compound & system & functional & remark & Ga 2p XPS binding-energy shift from the element's average in the defect-free film (mean over 7 Ga-occupied sites) [eV] & minimum Ga 2p core-level shift (CLS) across 7 Ga sites, referenced to the mean Ga binding energy in the defect-free film [eV] & Ga 2p core-level binding energy shift relative to the Ga average in the defect-free film (maximum over 7 sites where the atom is Ga) [eV] & Ga 2p XPS BE shift variability between sites where the probed atom is Ga (1 SD, n = 7) [eV] & In 3d XPS binding-energy shift from the element's average in the defect-free film (mean over 8 In-occupied sites) [eV] & minimum In 3d core-level shift (CLS) across 8 In sites, referenced to the mean In binding energy in the defect-free film [eV] \\
\hline
InGaZnO$_{4}$ with an amorphous structure & nearest metal to an H on metal at an O vacancy holding two H (charge 0) & HSE06 ΔSCF on r²SCAN geometries & not checked against measurements; a learned potential made the glass; some sites include a lasting rearrangement of the glass & 0.08 & -0.33 & 0.32 & 0.23 & 0.02 & -0.30 \\